Crystal; System; Functional; Remark; F 1s binding energy shift relative to F bonded to Ti in gas-phase TiF₄ [eV]
OH-terminated amorphous HfO₂ (6.7 OH nm⁻²); F atom (bonded to Ti, and to Hf of the surface) of intact adsorbed TiF4, adsorbate coverage of 0.84 per nm²; HSE06 ΔSCF on r2SCAN+rVV10 geometries; "not checked against measurements; one small patch, and a learned potential made the glass; partly dissociated, with a bond stretched by over 18%; a bond of the surface opens"; -3.07